## CsSrH₃ in Pm3̄m, #221
PET-OMat-S (machine-learned potential) results
mean atomic volume: 23.3 Å³/atom

## CoPtNi₃Al₅ in I4mm, #107, +3% equibiaxial strain in (001)
CHGNet 0.3.0 (machine-learned potential) results
mean atomic volume: 12.7 Å³/atom

## La₂PtNi₃ in R3̄m, #166
SG4 results
mean atomic volume: 16.8 Å³/atom

## SnPtTe₄ in Imma, #74
SG4 results
mean atomic volume: 29.7 Å³/atom